crystal; space group; case; method; remark; reciprocal of the direction-averaged inverse hole effective mass [m0]
NiSnNb2O8; C2/m; -1% biaxial strain in the (001) plane; DFT (PBE); doubtful; 7.180